Calculations on the cesium silver magnesium telluride CsAgMgTe2 [I-4m2, no. 119] ([100] axis strained uniaxially by +1.5%) with PBEsol yield an average volume per atom of 32.4 A^3/atom.

With PBEsol+D3, we obtain for In4As2PSb [I-4] (+2% biaxial strain in the (001) plane) an average volume per atom of 28.6 A^3/atom.

With r²SCAN, we obtain for LiScNiSi [F-43m] an average volume per atom of 13.1 A^3/atom.

Calculations on intermetallic Ti2MoCu [Fm-3m, no. 225] with r²SCAN (remark: without LO-TO splitting) yield a maximum zone-center phonon frequency (no LO-TO splitting) of 258 cm⁻¹.

With HSE06, we obtain for Pt4TeS3 [Pm] a theoretical bandgap energy of 0.00 eV.

With LDA, we obtain for ordered In0.5Ga0.5P [P3m1, no. 156] ([1-100] axis strained uniaxially by -2.25%) an elastic strain energy of 3.955 meV atom⁻¹ and a uniaxial normal stress (compression negative) of -2.489 GPa.

Calculations on Zr3Ti3Si2P [P-62m] with PBEsol+DMFT yield a max. long-lived d moment (PM state) of 0.000 Bohr magnetons, a maximum short-time (τ = 0) d-shell moment of 1.627 Bohr magnetons and a quasiparticle mass renormalization of 1.096.

Calculations on the beryllium magnesium sulfide BeMg3S4 [I-42m, no. 121] with evGW0@r2SCAN yield a theoretical bandgap energy of 5.38 eV.

With r²SCAN, we obtain for Mg2Y2LuIn [P-3m1] (-0.75% biaxial strain in the (0001) plane) (remark: without LO-TO splitting) a maximum zone-center phonon frequency (no LO-TO splitting) of 240 cm⁻¹.

Calculations on lanthanum orthoarsenate [I4_1/amd, no. 141] (in the LaVO4 lattice) with HSE06 yield a theoretical bandgap energy of 6.07 eV.

With r2SCAN0, we obtain for the sodium indium scandium sulfide Na2InScS4 [P-3m1, no. 164] a theoretical lowest direct bandgap of 4.144 eV.

With PET-OMAD-S (machine-learned potential), we obtain for the magnesium yttrium oxide MgY3O [Pm-3m, no. 221] (remark: without LO-TO splitting) a maximum zone-center phonon frequency (no LO-TO splitting) of 395 cm⁻¹.

Calculations on niobium disulphide [C2/m, no. 12] with PBEsol+DMFT yield a max. long-lived d moment (PM state) of 0.150 Bohr magnetons, a maximum short-time (τ = 0) d-shell moment of 1.675 Bohr magnetons and a quasiparticle mass renormalization of 1.119.

With PET-OMAD-S+D3(BJ) (machine-learned potential), we obtain for Ba2Cu2Cd2S5 [C2/m] an average volume per atom of 21.1 A^3/atom.

With PBEsol, we obtain for the calcium scandium oxide Ca2ScO3 [Immm, no. 71] a speed of sound (longitudinal, polycrystalline) of 8.277 km/s, a S-wave velocity of the polycrystalline material of 4.967 km/s and a Debye characteristic temperature from elastic data of 707.1 K.

Calculations on L12 Pt3Ni [Pm-3m] with HISS (remark: doubtful) yield a lowest optical phonon frequency at Γ (imaginary shown as negative) of 120.8 cm⁻¹.

Calculations on SbSeBr [R3m] with rev-vdW-DF2 yield an E_form of -0.54 eV/atom.

Calculations on the potassium yttrium iron oxide KY2FeO6 [R-3, no. 148] with PBEsol+SOC yield a highest spin moment of any atom of 2.321 Bohr magnetons and a maximum on-site orbital magnetic moment (absolute value) of 0.002 Bohr magnetons.

Calculations on AsB2In2N3 [Pmm2, no. 25] with BEEF-vdW yield a theoretical bandgap energy of 0.00 eV.

With optB86b-vdW, we obtain for intermetallic Fe3Zn [Pm-3m, no. 221] an average volume per atom of 11.8 A^3/atom.

Calculations on the tantalum molybdenum vanadium carbide Ta2MoVC4 [Pmm2, no. 25] with HSE06 yield a theoretical bandgap energy of 0.00 eV.

Calculations on ordered Ta0.5Nb0.5Co3 [Fm-3m, no. 225] (+2% (110) biaxial strain) with PET-OMat-S (machine-learned potential) yield an average volume per atom of 12.4 A^3/atom.

Calculations on the indium aluminum tungsten oxide InAlWO6 [P-31c, no. 163] with r²SCAN yield an electron effective mass m* of 1.03 m₀.

With HSE06, we obtain for At2Cs2I2Pb [I4/mmm, no. 139] (P = 1.5 GPa) a theoretical bandgap energy of 2.09 eV.

With MACE-MPA-0+D3(BJ) (machine-learned potential), we obtain for scandium oxide bromide [Imma, no. 74] (remark: without LO-TO splitting) a maximum zone-center phonon frequency (no LO-TO splitting) of 563 cm⁻¹.

Calculations on CaTaIr [P4/nmm] with r²SCAN yield an E_form of -0.50 eV/atom.

With LDA, we obtain for LaAg2Ga2 [I4/mmm] an average volume per atom of 19.8 A^3/atom.

With AM05, we obtain for intermetallic V2Ru3 [I4/mmm, no. 139] an average volume per atom of 13.3 A^3/atom.

Calculations on AgBr4CsCuLi [C2, no. 5] with PBEsol yield a theoretical bandgap energy of 2.17 eV.

With HSE06, we obtain for the titanium molybdenum tungsten carbide Ti4MoWC4 [Pm, no. 6] (-1.5% (001) biaxial strain) an electronic DOS in a window of about ±0.2 eV centered on the Fermi energy of 0.171 states/eV per atom, an elastic strain energy of 8.992 meV atom⁻¹ and an average of the two in-plane principal stresses (tension taken as positive) of -8.877 GPa.

Calculations on intermetallic ZrTaAl [Imma, no. 74] with r2SCAN+SOC yield an average volume per atom of 19.2 A^3/atom.

With r²SCAN, we obtain for the magnesium cadmium mercury telluride MgCd2Hg2Te5 [Imm2, no. 44] an E_form of -0.51 eV/atom.